compound & space group & functional & volume [Å³/atom] \\
\hline
cubic Sm2Pt2O7 & Fd-3m & DFT-HSE06 & 12.4 \\
hexagonal Rb4Cu6O5 & P6_3/m & r2SCAN+U & 19.8 \\